First-principles data

Within RPBE//rev-vdW-DF2, bond scission in NH2* giving NH* + H* on Si-terminated tetragonal WSi2(112) after adsorption of an additional 14.5 Si atoms nm⁻² (slab area 1.24 × 10⁻¹⁴ cm² per cell) (remark: not checked against measurements; the surface itself rearranges; an adsorbed state may be short-lived; the search may have missed a lower arrangement of the layer) is found to have a reaction energy (each species adsorbed separately) of -0.58 eV.
the reaction AlH(CH3)2* → AlH(CH3)* + CH3* on Al-terminated θ-CuAl2(001) precovered with 3.8 (Cp) per nm² (slab area 1.83 × 10⁻¹⁴ cm² per cell) was studied in RPBE//rev-vdW-DF2 (remark: the barrier may be far too high, as the path may not begin at the reactant's lowest pose; the saddle has no imaginary mode on a rigid slab; the surface itself rearranges; the layer rearranges into a higher form than its reference, and a lower one may exist; the search may have missed a lower arrangement of the layer), where its energy of the transition state relative to the gas-phase reactant equals 1.88 eV.